Q: What does DFT-PBE give for Ba2Mn2Sb3Bi in I4mm (-1.5% biaxial strain in the (001) plane)?
A: The lattice strain perpendicular to the (001) planes is 1.359 %.

Task: estimate the DFT-PBE result for RuNiAl2 in P4/mmm (-1.5% biaxial strain in the (001) plane).
Answer: lattice strain perpendicular to the (001) planes 1.188 %

Q: What does DFT-PBEsol give for Mg3Na2P2S in P4/mmm (-0.8% biaxial strain in the (001) plane)?
A: The lattice strain perpendicular to the (001) planes is 0.320 %.

Q: What does DFT-PBEsol give for Cu₂GaInSe₄ in I4̄ (biaxially strained by +1.2% in the (001) plane)?
A: The lattice strain perpendicular to the (001) planes is -1.538 %.

Q: What does DFT-PBEsol give for Pb₃Ti₂SnO₉ in P4mm (biaxially strained by -0.75% in the (001) plane)?
A: The lattice strain perpendicular to the (001) planes is 2.240 %.

Task: estimate the DFT (LDA) result for LiLaSb2O7 in I-4m2 (-1.5% biaxial strain in the (001) plane).
Answer: lattice strain perpendicular to the (001) planes 2.224 %

Task: estimate the DFT-r2SCAN result for tantalum mononitride in I4₁md (biaxially strained by -1% in the (001) plane).
Answer: lattice strain perpendicular to the (001) planes 0.456 %

Task: estimate the PBE+D3(BJ) result for MgHgI₄ in P4̄m2 (biaxially strained by +1.5% in the (001) plane).
Answer: lattice strain perpendicular to the (001) planes -2.007 %

Q: What does DFT-PBEsol give for WMoO₆ in P4/n (biaxially strained by +1.2% in the (001) plane)?
A: The lattice strain perpendicular to the (001) planes is -0.354 %.

Task: estimate the DFT-PBE result for Co₄Hf₄Si₇ in I4/mmm (biaxially strained by +1% in the (001) plane).
Answer: lattice strain perpendicular to the (001) planes -0.463 %

Q: What does DFT-PBEsol give for NbNO in I41md (-1.5% biaxial strain in the (001) plane)?
A: The lattice strain perpendicular to the (001) planes is 2.386 %.

Q: What does DFT-PBEsol give for Pd₅InAs in P4/mmm (biaxially strained by +3% in the (001) plane)?
A: The lattice strain perpendicular to the (001) planes is -3.155 %.

Task: estimate the DFT-PBE result for InGaN2 in P-4m2 (-1% biaxial strain in the (001) plane).
Answer: lattice strain perpendicular to the (001) planes 1.115 %

Q: What does DFT-r2SCAN give for SrPbTi₂O₆ in P4/mmm (biaxially strained by -1% in the (001) plane)?
A: The lattice strain perpendicular to the (001) planes is 0.738 %.

Q: What does DFT-PBEsol give for In₄Ga₃AlN₈ in P4̄ (biaxially strained by +2% in the (001) plane)?
A: The lattice strain perpendicular to the (001) planes is -2.601 %.

Q: What does DFT-PBEsol give for rutile VO2 in P42/mnm (+2% biaxial strain in the (001) plane)?
A: The lattice strain perpendicular to the (001) planes is -1.422 %.

Task: estimate the DFT-PBE result for MnFe4 in I4/mmm (+1% biaxial strain in the (001) plane) (remark: doubtful).
Answer: lattice strain perpendicular to the (001) planes -0.710 %

Task: estimate the DFT-PBE result for ZrNbN2 in P4/mmm (+3.6% biaxial strain in the (001) plane).
Answer: lattice strain perpendicular to the (001) planes -1.452 %

Task: estimate the DFT-PBE result for HfZrTiGeO₈ in I4̄ (biaxially strained by +2% in the (001) plane).
Answer: lattice strain perpendicular to the (001) planes -1.552 %

Task: estimate the DFT-PBEsol result for stannite Cu2MnSnS4 in I-42m (+2.25% biaxial strain in the (001) plane).
Answer: lattice strain perpendicular to the (001) planes -3.050 %

Task: estimate the DFT-PBEsol result for Mg₄CuSe₅ in I4/mmm (biaxially strained by -0.75% in the (001) plane).
Answer: lattice strain perpendicular to the (001) planes 0.468 %

Q: What does DFT-PBE give for rutile zinc difluoride (biaxially strained by +1.6% in the (001) plane)?
A: The lattice strain perpendicular to the (001) planes is -1.358 %.

Q: What does DFT-PBE give for MgCd₂ZnTe₄ in I4̄ (biaxially strained by -0.5% in the (001) plane)?
A: The lattice strain perpendicular to the (001) planes is 0.620 %.

Task: estimate the DFT-PBE result for Ta2NbRu3 in P4/mmm (-1% biaxial strain in the (001) plane).
Answer: lattice strain perpendicular to the (001) planes 1.032 %